DFT results

DFT (r2SCAN) run on LaMoO4Cl (P21/c) finished: bulk modulus K = 71 GPa